formula & space group & system & functional & remark & result \\
\hline
Al in place of one Si atom 4.2 Å below the Ru/Si-terminated CsCl-type RuSi(110) surface & - & - & RPBE on rescaled rev-vdW-DF2 geometries & the same calculation in rev-vdW-DF2 missed its lab check on pure metals & E_f(Al_Si) with respect to solid Al and Si -0.44 eV \\
beta-Ga2O3 & C2/m & Sn on Ga's site next to a vacancy of Ga, in its lowest form at each charge & DD-r2SCAN & not checked against measurements & relaxation volume (charge state -2, electron reservoir at the VBM) 7.4 Å³; relaxation volume for q = -2, E_F at the CBM -7.0 Å³; sensitivity of the defect formation energy to biaxial tensile strain in the (001) plane, charge state -2, electron chemical potential at the VBM -41 meV/%; strain derivative of the defect formation energy under uniaxial tension along [100], charge state -2, Fermi level at the VBM -98 meV/% \\